Simulation summary

[hybrid DFT (HSE06)] AgSrP (space group P63/mmc): formation enthalpy = -0.84 eV/atom
[DFT (r2SCAN)] Ga2Ru3Ge3 (space group P-1): computed energy band gap = 0.00 eV
[DFT (r2SCAN)] InBa2BS5 (space group Cm): mean atomic volume = 26.6 Å^3/atom
[DFT (r2SCAN)] PdF4 (space group R-3): bulk modulus = 44 GPa
[DFT (PBE)] B2 MgNd: rigidity modulus = 23 GPa, E = 58 GPa
[r2SCAN+U] NiCs3GeO5 (space group P-1): calculated density = 4.50 g cm⁻³, decomposition energy (negative if stable) = 40 meV atom⁻¹
[DFT (r2SCAN)] BeFeSi (space group I4mm): mean atomic volume = 9.5 Å^3/atom
[DFT (r2SCAN)] LuZrAl2 (space group R3m): largest atomic magnetic moment = 0.28 μ_B, magnetization = 0.00 T, spin polarization ratio at the Fermi energy (absolute value) = 0.0 %, magnetic energy difference ΔE = E_other − E_FM (lowest-energy other order) = -2 meV per magnetic atom
[DFT (r2SCAN)] BeRu2Nb (110) surface (space group Fm-3m): work function Φ = 4.54 eV
[DFT (PBE)] CrK2S2 (space group Ibam): formation enthalpy = -0.89 eV/atom
[DFT (PBE)] RuCl2F2 (space group R-3): calculated density = 3.41 g cm⁻³, decomposition energy (negative if stable) = 29 meV atom⁻¹, E_coh = 3.48 eV/atom
[DFT (r2SCAN)] AgIrF6 (space group R-3): magnetic moment per atom = 0.25 μB per atom